First-principles data

We ran LDA on Sn3Pb (Pm-3m, no. 221) and found that its formation energy is 0.03 eV per atom.
We ran r²SCAN on Ba3Sr3S2Se4 (Cm, no. 8) and found that its formation energy is -2.39 eV per atom.
When ScAlGe (Cmcm, no. 63) is calculated with rSCAN, the formation energy is -0.66 eV per atom.
We ran LDA on KAgSnCl6 (P312, no. 149) and found that its formation energy is -1.23 eV per atom.
When Li3Ag (Cmmm) is calculated with PET-OMAD-S (machine-learned potential), the formation energy is -0.10 eV per atom.
When In2AlP3 (C2221, no. 20) is calculated with GGA-PBEsol, the formation energy is -0.33 eV per atom.
When CaMoB4 (P6/mmm, no. 191) is calculated with optB88-vdW, the formation energy is -0.38 eV per atom.
We ran PET-MAD-S 1.6+D3(BJ) (machine-learned potential) on NaCuS (F-43m) and found that its formation energy is -0.63 eV per atom.
We ran PET-MAD-S 1.6 (machine-learned potential) on NaSrSb (F-43m, no. 216) and found that its formation energy is -0.99 eV per atom.
We ran PET-OMat-S (machine-learned potential) on ScAgZnSn (Pmmm) and found that its formation energy is -0.34 eV per atom.
When Sr2C3 (Pnnm, no. 58) is calculated with GGA-PBEsol, the formation energy is -0.04 eV per atom.
We ran MACE-MPA-0 (machine-learned potential) on Nb10AgAu (C2/m) and found that its formation energy is 0.04 eV per atom.
We ran PET-MAD-S 1.6 (machine-learned potential) on W2Ti2GeSi7 (P4mm, no. 99) and found that its formation energy is -0.29 eV per atom.
We ran r²SCAN on LiYPdGe (F-43m, no. 216) and found that its formation energy is -0.79 eV per atom.
When BaNi2Cd (R-3m, no. 166) is calculated with PET-OMat-S (machine-learned potential), the formation energy is -0.05 eV per atom.
We ran r2SCAN+rVV10 on YPdAl5 (P4/mmm) and found that its formation energy is -0.55 eV per atom.
When Sc4TiC4 (I4/m) is calculated with MACE-MPA-0 (machine-learned potential), the formation energy is -0.50 eV per atom.
We ran GGA-PBEsol on B3P2Sb (P-4m2, no. 115) and found that its formation energy is -0.05 eV per atom.
When CaY2SnN (P4/mmm, no. 123) is calculated with HSE06 (remark: doubtful: it includes the strain energy of another functional's geometry), the formation energy is -1.12 eV per atom.
When SrCa3Au4P4 (C2/m, no. 12) is calculated with HSE06, the formation energy is -0.94 eV per atom.
When Mg2BeHgZn2S6 (C2, no. 5) is calculated with GGA-PBEsol, the formation energy is -0.94 eV per atom.
When GaSb2BAs4 (P3m1, no. 156) is calculated with GGA-PBEsol, the formation energy is 0.23 eV per atom.
We ran LDA on theta-Ni2Si (P63/mmc) and found that its formation energy is -0.60 eV per atom. Experimentally, Ni2Si (Pnma) has a formation enthalpy of -33.6 kcal/mol, or -0.486 eV/atom (298 K).
When CsZnI3 (Cmc21) is calculated with SevenNet-l3i5 (machine-learned potential), the formation energy is -1.14 eV per atom.